DFT results

[r²SCAN] a Si dangling bond (backed by three O) near the interface of SiO2 on the polar faces of 4H-SiC, 4.6 Å into the amorphous SiO2 from interface 1, the Si face, (0001), of 4H-SiC against SiO2, total charge +1, reaction: Si-H → bare Si + H on a nearby anion (remark: one path at one site in one model; the products have a lower arrangement; the same calculation in HSE06 missed its lab check): energy of the final state relative to the neutral passivated site alone and a hole at the valence edge of 4H-SiC = 2.34 eV